DFT results

[r²SCAN+rVV10] SiO2(101) (α-cristobalite, 4.9 single silanols/nm²), reaction O-Zr(NMe2)3* + H2 → O-ZrH(NMe2)2* + HNMe2 (co-reactant's ligand exchange; following O-H* + Zr(NMe2)4 → O-Zr(NMe2)3* + HNMe2; the grafted Zr is bonded to one O and one OH of the surface), 1.63 nm² cell (remark: the starting surface has a lower form): TS bond length of the new H-N bond = 1.24 Å, TS bond length of the new Zr-H bond = 2.06 Å, H-H distance at the transition state (a bond that the reaction breaks) = 1.11 Å, saddle-point distance R(Zr···N) of the bond broken in the reaction = 2.42 Å, lower bound on the imaginary barrier frequency ω‡ = 671 cm^-1